Task: estimate the r²SCAN+rVV10//rev-vdW-DF2 result for cyclo[C(CHCH)CHCHCHCHCH]* + * → cyclo[C(CHCH)CCHCHCHCH]* + H* over Ru(10-15) (remark: not checked against measurements).
Answer: reaction energy with each species adsorbed separately -0.23 eV

Task: estimate the rev-vdW-DF2 result for the reaction Mo(C2H5)Cp2Cl* → Mo(C2H4)Cp2Cl* + H* on Mo(110) (remark: this method puts whole depositions too far uphill).
Answer: reaction energy with each species adsorbed separately -1.12 eV